Within PBEsol+U, NdRh2Pt3 [Cmmm] is found to have a calculated energy band gap of 0.00 eV.
β-lithium aluminide ((110) biaxial strain, ε = +1.5%) was studied in HSE06, where its calculated energy band gap equals 0.00 eV. Measurements on unstrained LiAl (NaTl type, Fd-3m) find a band gap of 0 eV (metallic, no gap).